DD-r2SCAN predicts that an oxygen divacancy (VO–VO) in m-hafnium oxide (in its lowest form at each charge) (remark: the pair may not be bound; not checked against measurements) has a charge-state transition level (+/2+) referenced to the VBM of 4.02 eV, a pressure coefficient of ε(+2/+1) − EV of -11 meV/GPa and a ∂(E_CBM − ε(+2/+1))/∂P of 19 meV/GPa.

G₀W₀@r2SCAN + r2SCAN relaxation energies predicts that Ca on C's site in C [Fd-3m] (remark: the host's gap may be too narrow; a doubtful quasiparticle; not converged with the cell's size; not checked against measurements) has a charge-state transition level (0/+) referenced to the VBM of 2.06 eV.

HSE06 gives interstitial O in amorphous InGaZnO4 (at a site where it rests at charge 0 as a peroxide ion, with O bonded to Ga at 1.91 Å, In at 2.13 Å, and O bonded to In at 2.19 Å, In at 2.33 Å) (remark: a learned potential made the glass; not checked against measurements, and a related check on crystals missed; one site in one model; includes a lasting rearrangement of the glass) a charge-state transition level (2-/0) referenced to the VBM of 1.57 eV.

HSE06 gives C_O defect in a free-standing SnO monolayer (remark: such values missed their lab check) a charge-state transition level (-/0) referenced to the VBM of 1.76 eV, a charge-state transition level (-/0) under the CBM of 2.23 eV, an ε(0/-1) vs. vacuum of -4.34 eV, a charge-state transition level (2-/-) referenced to the VBM of 2.98 eV, a charge-state transition level (2-/-) under the CBM of 1.01 eV and an ε(-1/-2) vs. vacuum of -3.12 eV.

rev-vdW-DF2 predicts that a vacancy of As beside a vacancy of As in free-standing monolayer arsenene (buckled honeycomb) (remark: such values missed their lab check) has a charge-state transition level (2-/-) referenced to the VBM of 2.46 eV, a charge-state transition level (2-/-) under the CBM of -0.89 eV and an ε(-1/-2) vs. vacuum of -3.03 eV.

r2SCAN predicts that N_O in amorphous In-Zn oxide (In:Zn = 1:2) (at an O site originally bonded to Zn at 1.95 Å, Zn at 2.03 Å, In at 2.12 Å, In at 2.51 Å) (remark: a learned potential made the glass; not checked against measurements, and a related check on crystals missed; one site in one model; includes a lasting rearrangement of the glass) has a charge-state transition level (-/+) referenced to the VBM of 0.87 eV.

r2SCAN gives Cu on Ge's site in rutile GeO2 [P42/mnm] (in its lowest form at each charge) (remark: not checked against measurements) a charge-state transition level (-/0) referenced to the VBM of 0.01 eV, a pressure coefficient of ε(0/-1) − EV of 1 meV/GPa and a ∂(E_CBM − ε(0/-1))/∂P of 50 meV/GPa.

DD-r2SCAN gives an Al dopant on a Zr site (AlZr) in m-zirconia (net spin 2 μB at charge +1 and 1 μB at charge 0) (remark: the same atoms are lower as another defect; the host itself traps this carrier about as well) a charge-state transition level (0/+) referenced to the VBM of 0.99 eV and a charge-state transition level (0/+) under the CBM of 5.02 eV.

HSE06 gives a Pd dopant on a Si site (PdSi) in α-quartz silica [P3₂21] (net spin 0 μB at charge -2 and 1 μB at charge -3) (remark: an unsure charge correction; a lower state was found) a charge-state transition level (3-/2-) referenced to the VBM of 7.72 eV and a charge-state transition level (3-/2-) under the CBM of 0.10 eV.

rev-vdW-DF2 predicts that oxygen occupying one chlorine site in a single layer of β-ZrNCl in vacuum (remark: such values missed their lab check) has a charge-state transition level (+/2+) referenced to the VBM of -0.63 eV, a charge-state transition level (+/2+) under the CBM of 2.54 eV, an ε(+2/+1) vs. vacuum of -7.51 eV, a charge-state transition level (-/+) referenced to the VBM of 0.21 eV, a charge-state transition level (-/+) under the CBM of 1.70 eV and an ε(+1/-1) vs. vacuum of -6.67 eV.

r2SCAN+rVV10 + SOC gives Cu substitutional at the Hf site of freestanding single-layer 1T-HfS₂ (remark: such values missed their lab check) a charge-state transition level (2-/-) referenced to the VBM of 1.20 eV, a charge-state transition level (2-/-) under the CBM of 0.36 eV and an ε(-1/-2) vs. vacuum of -5.44 eV.

r2SCAN gives a Ge dopant on a Ga site neighboring a F interstitial (Ge_Ga–Fᵢ) in wurtzite gallium nitride (in its lowest form at each charge) (remark: the pair may not be bound; one charge would lose its carrier to a band; not checked against measurements) a charge-state transition level (0/2+) referenced to the VBM of -0.40 eV, a pressure coefficient of ε(+2/0) − EV of -17 meV/GPa and a ∂(E_CBM − ε(+2/0))/∂P of 53 meV/GPa.

DD-RSH-CAM predicts that a Si dopant on an Al site (SiAl) in wurtzite aluminum nitride (remark: this method missed its lab check) has a charge-state transition level (-/+) referenced to the VBM of 6.22 eV and a charge-state transition level (-/+) under the CBM of 0.17 eV.

HSE06 predicts that a N dopant on an O site (NO) in tetragonal perovskite barium titanate (on the 2c site with 2 Ti neighbours at a mean 1.99 Å) (remark: the perfect host is probably unstable at 0 K; a charge may not be stable; the host's gap is unsure; not checked against measurements) has a charge-state transition level (3+/4+) referenced to the VBM of 1.15 eV, a charge-state transition level (3+/4+) under the CBM of 2.22 eV, a charge-state transition level (2+/3+) referenced to the VBM of 1.38 eV and a charge-state transition level (2+/3+) under the CBM of 1.99 eV.

HSE06 predicts that a lanthanum–oxygen divacancy (VLa–VO) in hexagonal lanthanum oxide (in its lowest form at each charge) (remark: not checked against measurements) has a charge-state transition level (2-/-) referenced to the VBM of 4.42 eV, a pressure coefficient of ε(-1/-2) − EV of -2 meV/GPa and a ∂(E_CBM − ε(-1/-2))/∂P of 7 meV/GPa.

DD-RSH-CAM gives a Zn interstitial (Znᵢ) in ordered Ga₀.₁₂₅Al₀.₈₇₅N [Cm] (an ordered alloy) (remark: a lower state may be missing; this method missed its lab check) a charge-state transition level (0/2+) referenced to the VBM of 4.54 eV and a charge-state transition level (0/2+) under the CBM of 1.44 eV.

G₀W₀@r2SCAN + r2SCAN relaxation energies predicts that a B interstitial (Bᵢ) in YAl₃N₄ [Cm] (an ordered alloy) (remark: a lower state may be missing; a charge may not be stable; the host's gap may be too narrow; not converged with the cell's size; not checked against measurements) has a charge-state transition level (0/+) referenced to the VBM of 3.26 eV and a charge-state transition level (-/0) referenced to the VBM of 3.29 eV.

HSE06 predicts that a nitrogen–silicon divacancy (VN–VSi) in beta-silicon nitride (on the N site with 3 Si neighbours at a mean 1.73 Å, net spin 0 μB at charge -1 and 1 μB at charge -2, in a metastable form at charge -1) (remark: a lower electronic state was found; one charge is never the lowest (negative U)) has a charge-state transition level (2-/-) referenced to the VBM of 0.71 eV and a charge-state transition level (2-/-) under the CBM of 5.06 eV.

DD-r2SCAN predicts that a Fe interstitial (Feᵢ) in 4H-silicon carbide (net spin 3 μB at charge +1 and 2 μB at charge 0, in a metastable form at charge +1) has a charge-state transition level (0/+) referenced to the VBM of 1.77 eV and a charge-state transition level (0/+) under the CBM of 1.73 eV.

dielectric-dependent range-separated hybrid r2SCAN gives Mg substitutional at the Sn site of freestanding single-layer 1T-SnS₂ (remark: one charge is never the lowest in HSE06 (negative U); such values missed their lab check) a charge-state transition level (-/0) referenced to the VBM of 2.47 eV, a charge-state transition level (-/0) under the CBM of 1.11 eV, an ε(0/-1) vs. vacuum of -5.55 eV, a charge-state transition level (2-/-) referenced to the VBM of 2.09 eV, a charge-state transition level (2-/-) under the CBM of 1.49 eV and an ε(-1/-2) vs. vacuum of -5.94 eV.

HSE06 gives chromium atom replacing tungsten in a free-standing 2H-WSe₂ monolayer (remark: such values missed their lab check) a charge-state transition level (2-/-) referenced to the VBM of 2.44 eV, a charge-state transition level (2-/-) under the CBM of -0.36 eV and an ε(-1/-2) vs. vacuum of -3.04 eV.

dielectric-dependent range-separated hybrid r2SCAN predicts that a vacancy of S in free-standing monolayer MoS2 (2H) under 2% biaxial compression (remark: such values missed their lab check) has a charge-state transition level (-/0) referenced to the VBM of 2.14 eV, a charge-state transition level (-/0) under the CBM of 0.87 eV and an ε(0/-1) vs. vacuum of -4.43 eV.

dielectric-dependent range-separated hybrid r2SCAN predicts that Cl_i (within the layer) in free-standing single-layer BiOCl (remark: the same atoms are lower as another defect; such values missed their lab check) has a charge-state transition level (0/+) referenced to the VBM of 3.07 eV, a charge-state transition level (0/+) under the CBM of 1.86 eV, an ε(+1/0) vs. vacuum of -5.74 eV, a charge-state transition level (-/0) referenced to the VBM of 4.42 eV, a charge-state transition level (-/0) under the CBM of 0.52 eV and an ε(0/-1) vs. vacuum of -4.39 eV.

HSE06 predicts that an Al dopant on a Zr site neighboring an O-site vacancy (AlZr–VO) in ordered Hf₀.₅Zr₀.₅O₂ [Pc] (an ordered alloy, in its lowest form at each charge) (remark: its two charges lie on unlike sites or axes; not checked against measurements) has a charge-state transition level (0/+) referenced to the VBM of 4.09 eV, a pressure coefficient of ε(+1/0) − EV of -43 meV/GPa and a ∂(E_CBM − ε(+1/0))/∂P of 54 meV/GPa.